Calculations on [Cu(C6H5O7)(OH)(H2O)]2− in water (square pyramidal, doublet, ligand bound by 1 alcohol OH and 2 carboxyl O, protonated at coordinated alcohol O; ligand, in any protonation state: citrate) with ωB97M-V/SMD//B3LYP-D4 with 12 explicit outer waters yield a total IAO charge on the outer water molecules of -0.58 e.

With PBE0-D3(BJ)//ωB97X-D3(BJ), we obtain for the gas-phase dissociative electron attachment e⁻ + GaMe(dmae) → GaMe + dmae⁻ (dmae: 2-dimethylaminoethoxo) (remark: not checked against measurements) a thermodynamic threshold (T = 0 K) of 1.13 eV.

Calculations on the step in which adsorbed Mo(CH3)Cl3 and adsorbed H react to give adsorbed MoCl3 and adsorbed CH4 on Mo(110) with r²SCAN+rVV10//rev-vdW-DF2 (remark: the same calculation in rev-vdW-DF2 missed its lab check; a bond is so stretched that an adsorbate may be little more than its pieces; probably too high; only an estimate, as no saddle converged; further bonds break past the saddle) yield a barrier height from the separately adsorbed reactants of 1.19 eV.

With a collision-limit estimate on ωB97M(2)//PBE0-D3(BJ), we obtain for the gas-phase reaction TaF5(C2H4) → TaF5 + C2H4 (remark: not checked against measurements) a maximum possible log10 k∞ at 200 °C, k∞ in s⁻¹ of 12.4.

Calculations on interstitial Ta in HfZrO4 (Cmmm) with DD-RSH-CAM yield a nearest-neighbour Ta–O distance, charge state -1 of 2.16 Å, a nearest-neighbour Ta–O distance, charge state -2 of 2.17 Å and a nearest-neighbour Ta–O distance, charge state -3 of 2.18 Å.

With r2SCAN, we obtain for the Σ3 (112)[1-10] symmetric tilt CSL boundary in CsCl-type RuAl with Ru substituted by Cu (most compressed Ru substitutional site, solute coverage 1/0.87 nm⁻²) (remark: not checked against measurements; the host has moments that may be an artifact) a bulk-to-segregation-site energy difference for the solute, substitutional in bulk RuAl as reference (negative = exothermic segregation) of 0.34 eV.

With RPBE + Boltzmann transport, we obtain for orthorhombic PdLa (Cmcm) (remark: the same calculation in r2SCAN missed its lab check) an electron mean free path λ along a at 295 K, from the ρλ product and the phonon-limited resistivity of 6.44 nm, a b-axis electron mean free path at 295 K, ρλ/ρ_ph of 6.67 nm, an electron mean free path λ along c at 295 K, from the ρλ product and the phonon-limited resistivity of 6.30 nm, a λ_e along a (current-weighted, T = 295 K) of 6.90 nm, a b-axis electron mean free path at 295 K (current-weighted average) of 6.90 nm and a c-axis electron mean free path at 295 K (current-weighted average) of 6.48 nm.

With rev-vdW-DF2, we obtain for the band of the Ge-O stretch of O bonded to Ge and Hf (mixed with the Hf-O stretch of O bonded to Ge and Hf; motion of the slab's own bonds; the lower in wavenumber of 2 such; one mode per cell) at the reacting site after the step O-H* + Hf(NMe2)4 → O-Hf(NMe2)3* + HNMe2 on (2×1)-reconstructed Ge(100) surface with each dimer capped by one OH and one H and all OH on the same side of the row (in-plane cell area of 1.3 nm²) (remark: the product may have lower forms) an avg. bond length (stretching bonds) of 1.786 Å.

Calculations on the reaction Si-O + NH3 → Si-NH2 + H-O of one molecule with one Si-O bond in amorphous SiO2 with one OH group to six Si (modelled as Si36O75H6) (at one 1.63 Å bond picked for a low transition state, with the attacked Si bonded to 4 O, and the leaving O to 2 Si at an angle of 138° to the bond, at the transition state) with r²SCAN+rVV10 (remark: the glass is a bond-switching model) yield an atoms-in-molecules (AIM) charge on the Si undergoing attack of 3.23 e, a net Bader charge on the departing O of -1.54 e, a Bader charge on the N atom of the molecule of -1.52 e and a partial charge (Bader) on the transferred H of 0.58 e.

With rev-vdW-DF2, we obtain for the band of the scissor of CH2 bonded to C and Si (one mode per cell) at the reacting site after the step Si-H* + Si(nPr)(OMe)3 → Si-Si(nPr)(OMe)2* + MeOH on H-passivated Si(100)-2×1 surface made up of H–Si–Si–H dimers (in-plane cell area of 1.2 nm²) (remark: the product may have lower forms) a harmonic vibrational frequency of 1388 cm-1.

Calculations on gaseous Rh(CH2CHCH2)2(SiH3) with ωB97X-D3(BJ) yield a molecular dipole moment of 2.02 D.

With HSE06 (relaxed in HSE06), we obtain for interstitial O2 in amorphous In-Ga-O (In:Ga = 3:1) (at a site beside a void where it rests at charge 0 as a triplet O2 molecule, with O bonded to In at 2.64 Å, and O bonded to In at 2.51 Å, In at 2.51 Å) (remark: a learned potential made the glass; not checked against measurements, and a related check on crystals missed; one site in one model; includes a lasting rearrangement of the glass) an E_CBM - E(0/-) of 1.28 eV.

With RPBE//rev-vdW-DF2, we obtain for the reaction Ru(C2H5)Cp(CO)2* → Ru(C2H5)(CO)2* + (Cp)* on Ru(0001) precovered with 7.5 H per nm² (1.59 nm² cell) (remark: DFT didn't follow the whole path; the clean surface's value is doubtful; it binds differently on the clean surface) a change in apparent activation energy relative to the clean surface, both measured from the gas phase of 0.31 eV.

Calculations on wz-GaN with a cation-site Sc concentration of 29.2% (fully relaxed Ga34Sc14N48 supercell, one special quasi-random structure) with r²SCAN+rVV10 yield an a of 3.282 Å and a lattice constant c of 5.195 Å.

With r²SCAN + Boltzmann transport with a constant mean free path, we obtain for InTe (Fm-3m) (r2SCAN structure) (remark: not checked against measurements; without dispersion, so weakly bound layers or chains may lie too far apart) a relative resistivity change in a transverse magnetic field (orbital effect, averaged over three axes, B times mean free path of 100 T nm) of 0.092 %, a relative resistivity change in a transverse magnetic field (orbital effect, averaged over three axes, B times mean free path of 1000 T nm) of 4.2 %, a longitudinal orbital MR (three-axis average, field × mean free path = 100 T nm) of 0.026 % and a longitudinal orbital MR (three-axis average, field × mean free path = 1000 T nm) of 1.7 %.

Calculations on interstitial Al in Si2N2O (Cmc21) (in the lowest form on its migration path) with PBEsol (remark: not checked against measurements) yield a lowest principal elastic dipole moment at charge +1 and E_F = E_v (positive sign: defect expands the lattice) of 2.6 eV, an intermediate principal component of the defect elastic dipole in charge state +1, Fermi energy at the valence-band maximum, positive for a defect that expands the host of 8.1 eV and a maximum eigenvalue of the elastic dipole tensor P_ij for q = +1 and E_F = E_VBM (positive = expansive) of 8.6 eV.